Computed values

cubic Ga4As3Bi (P-43m); DFT (r2SCAN) (remark: without LO-TO splitting); top optical phonon 244 cm-1